First-principles data

Formula, Symmetry, Functional, V/N [Å³/atom]
GaVSe2, #166, DFT (r2SCAN), 21.0